optB88-vdW//rev-vdW-DF2 predicts that the ALD surface step Ir(CH2CHCH2)3* + O* → Ir(CH2CHCH2)2(CH2CHCH)* + OH* on Ir(111) with 7.4 nm⁻² of preadsorbed O (1.61 nm² surface supercell) (remark: the same calculation in rev-vdW-DF2 missed its lab check on clean surfaces' barriers; the barrier may be far too high, as the path may not begin at the reactant's lowest pose; it binds differently on the clean surface; the clean surface's cell may differ in width) has an energy of the transition state less that on the clean surface, both relative to the gas of 1.24 eV.